First-principles data

FeSO4 (Pnma) by revPBE+D3 (remark: D3 may have made this false) => spin magnetic moment of Fe 3.32 μ_B [experimental value: FeSO4 (orthorhombic, Cmcm): ordered moment = 4.1 μB (for Fe, 4.2 K)]